L12 Cu₃Pt, As_{Cu}, 1 out of 24 / r2SCAN / density of states N(E) averaged over approximately E_F ± 0.4 eV 0.327 states/eV per atom